r2SCAN run on HfO4Sn (Cmmm) finished: electronic permittivity by r2SCAN = 4.18
r2SCAN run on sulvanite-type copper tantalum selenide finished: electronic permittivity by r2SCAN = 6.80
r2SCAN run on GaO (gallium monoxide) (Pbca) finished: electronic permittivity by r2SCAN = 4.21
r2SCAN run on O9Se2V2 (P21/c) finished: electronic permittivity by r2SCAN = 4.61
r2SCAN run on MoSi2 (P6222) finished: electronic permittivity by r2SCAN = 29.05
r2SCAN run on CuRbSe4 (P212121) finished: electronic permittivity by r2SCAN = 7.86
r2SCAN run on F6HfHg (R-3) finished: electronic permittivity by r2SCAN = 2.40
r2SCAN run on CdN4Ta2 (Fd-3m) finished: electronic permittivity by r2SCAN = 10.43